LDA gives Nb2Ge (space group I4/mcm, No. 140) a calculated band gap of 0.00 eV. Experimentally, Nb2Ge (phase not stated) has a band gap of 0 eV (a metal, no gap).

OFR2 gives WPt5 (space group P4/mmm, No. 123) (at 16 GPa) a calculated band gap of 0.00 eV.

PBEsol+U predicts that uranium oxysulfide (space group P4/nmm, No. 129) has a calculated band gap of 0.36 eV.

HSE predicts that LiLa2RuO6 (space group P21/c, No. 14) (+2% uniaxial strain along [100]) has a calculated band gap of 2.29 eV.

HSE gives AgZnNbO4 (space group I-4, No. 82) (+1.5% biaxial strain in the (001) plane) a calculated band gap of 3.71 eV.

GGA-PBEsol gives MgHg2Be2Te5 (space group R3m) (at 2 GPa) a calculated band gap of 0.67 eV.

HISS gives Cd3Zn8 (space group C2/m, No. 12) a calculated band gap of 0.00 eV.

SCAN+rVV10 predicts that PdAuAg2In6 (space group P2, No. 3) has a calculated band gap of 0.00 eV.

HSEsol predicts that Zn2Si2As3Sb (space group C2) has a calculated band gap of 1.31 eV.

LDA gives Sr2MoO5 (space group C2, No. 5) a calculated band gap of 2.89 eV.

GGA-PBEsol predicts that Mn6S3SeTe2 (space group Cm, No. 8) (on the lattice of Zn6S3SeTe2) (remark: doubtful: the cells may differ in a second way, such as a distortion that only some of them made, so their differences needn't come from the stated change) has a calculated band gap of 0.00 eV.

BEEF-vdW predicts that Ag3Hg2F7 (space group I4/mmm, No. 139) (at 16 GPa) has a calculated band gap of 0.16 eV.